Simulation summary

According to DFT-PBEsol, α-Ti (No. 194) (-0.8% equibiaxial strain in (0001)) has a length of lattice vector a of 2.879 Å, a unit-cell edge length c of 4.619 Å, a D_calc of 4.794 g/cm3, an average nearest-neighbour interatomic distance of 2.846 Å, a minimum first-shell distance around Ti of 2.846 Å and a longest Ti–X distance (X = first-shell neighbor) of 2.879 Å. Measurements on unstrained Ti (P63/mmc) find a = 2.95, c = 4.686 Å and a density of 4.5 g/cm³ (298 K).

At the DFT (r2SCAN) level, zinc blende CdTe shows a length of lattice vector a of 6.558 Å, a D_calc of 5.652 g/cm3, an average nearest-neighbour interatomic distance of 2.840 Å, a minimum first-shell distance around Te of 2.840 Å and a longest Te–X distance (X = first-shell neighbor) of 2.840 Å. Experiment gives CdTe (F-43m) a = 6.481 Å (zincblende, 298 K) and a density of 5.86 g/cm³ (cubic).

According to DFT (r2SCAN), tetragonal CsO2 (I4/mmm) (+3% biaxial strain in the (110) plane) has a length of lattice vector a of 4.417 Å, a unit-cell edge length c of 7.458 Å, a D_calc of 3.767 g/cm3, an average nearest-neighbour interatomic distance of 1.908 Å, a minimum first-shell distance around O of 1.331 Å and a longest O–X distance (X = first-shell neighbor) of 1.331 Å. In the lab, unstrained CsO2 (CaC2 type, I4/mmm) shows a = 6.29 Å (larger face-centred tetragonal cell). In the lab, unstrained CsO2 (tetragonal, I4/mmm) shows a density of 3.8 g/cm³ (X-ray density, powder X-ray diffraction).

At the DFT-PBEsol level, AlB2-type B2Zr (at a pressure of 5 GPa) shows a length of lattice vector a of 3.135 Å, a unit-cell edge length c of 3.483 Å, a D_calc of 6.320 g/cm3, an average nearest-neighbour interatomic distance of 2.044 Å, a minimum first-shell distance around B of 1.810 Å and a longest B–X distance (X = first-shell neighbor) of 1.810 Å. Measurements on B2Zr (AlB2 type, P6/mmm) at ambient pressure find a = 3.17 Å and a density of 6.17 g/cm³.

According to rev-vdW-DF2, C (No. 166) (-1% equibiaxial strain in (0001)) has a length of lattice vector a of 2.440 Å, a unit-cell edge length c of 20.38 Å, a D_calc of 2.278 g/cm3, an average nearest-neighbour interatomic distance of 1.409 Å, a minimum first-shell distance around C of 1.409 Å and a longest C–X distance (X = first-shell neighbor) of 1.409 Å. In experiments on unstrained C (fcc), the density is 3.515 g/cm³.

According to DFT (r2SCAN), ZrSiC2 (P3m1) (-1.2% uniaxial strain along [11-20]) has a length of lattice vector a of 3.374 Å, a unit-cell edge length c of 5.433 Å, a D_calc of 4.475 g/cm3, an average nearest-neighbour interatomic distance of 1.950 Å, a minimum first-shell distance around Si of 1.853 Å and a longest Si–X distance (X = first-shell neighbor) of 2.023 Å.

At the DFT-PBEsol level, half-Heusler AsCdLi (No. 216) shows a length of lattice vector a of 6.240 Å, a D_calc of 5.310 g/cm3, an average nearest-neighbour interatomic distance of 2.702 Å and a mean Cd–neighbor distance (4 nearest neighbors) of 2.702 Å.

At the DFT-PBEsol level, B1 ClLi (at a pressure of 2.5 GPa) shows a length of lattice vector a of 4.957 Å, a D_calc of 2.311 g/cm3, an average nearest-neighbour interatomic distance of 2.479 Å, a minimum first-shell distance around Cl of 2.479 Å, a longest Cl–X distance (X = first-shell neighbor) of 2.479 Å and a volume change of -6.011 %. As measured, ClLi (Fm-3m) at ambient pressure has a = 5.14 Å (298 K). As measured, ClLi (rock-salt, Fm-3m) at ambient pressure has a density of 2.068 g/cm³ (298 K).

At the DFT-PBEsol level, AlB2-type B2Y (uniaxial [11-20] strain of +1%) shows a length of lattice vector a of 3.280 Å, a unit-cell edge length c of 3.815 Å, a D_calc of 5.137 g/cm3, an average nearest-neighbour interatomic distance of 2.150 Å, a minimum first-shell distance around B of 1.882 Å and a longest B–X distance (X = first-shell neighbor) of 1.907 Å. Experiment gives unstrained B2Y (AlB2 type, P6/mmm) a density of 5.07 g/cm³ (X-ray density). Experiment gives unstrained B2Y (hexagonal, P6/mmm) a = 3.298, c = 3.843 Å.

At the DFT-PBEsol level, rutile GeO2 (No. 136) (+0.75% equibiaxial strain in (001)) shows a length of lattice vector a of 4.464 Å, a unit-cell edge length c of 2.873 Å, a D_calc of 6.071 g/cm3, an average nearest-neighbour interatomic distance of 1.884 Å, a minimum first-shell distance around O of 1.884 Å and a longest O–X distance (X = first-shell neighbor) of 1.937 Å. Measurements on unstrained GeO2 (tetragonal, P42/mnm) find a = 4.4, c = 2.9 Å and a density of 6.28 g/cm³ (single crystal).

According to DFT-PBEsol, rutile-type IrO2 (at a pressure of 1.5 GPa) has a length of lattice vector a of 4.462 Å, a unit-cell edge length c of 3.151 Å, a D_calc of 11.87 g/cm3, an average nearest-neighbour interatomic distance of 1.949 Å, a minimum first-shell distance around Ir of 1.949 Å and a longest Ir–X distance (X = first-shell neighbor) of 1.984 Å. Experimentally, IrO2 (P42/mnm) at ambient pressure has a density of 11.7 g/cm³. Experimentally, IrO2 (rutile, P42/mnm) at ambient pressure has a = 4.49, c = 3.14 Å.

At the DFT-PBEsol level, GeMgN2 (No. 156) (-3% equibiaxial strain in (0001)) shows a length of lattice vector a of 3.113 Å, a unit-cell edge length c of 5.445 Å, a D_calc of 4.541 g/cm3, an average nearest-neighbour interatomic distance of 1.854 Å, a minimum first-shell distance around Mg of 1.959 Å and a longest Mg–X distance (X = first-shell neighbor) of 2.142 Å. In experiments on unstrained GeMgN2 (Pna21), the density is 4.41 g/cm³ (X-ray density, X-ray powder diffraction).